Simulation summary

When ThSn (space group Fm3̄m) is calculated with PBEsol with the coupling to phonons, the γ is 1.67 mJ/(mol K²). We ran PBEsol with the coupling to phonons on BaAsH (space group Cmcm) and found that its γ is 3.45 mJ/(mol K²).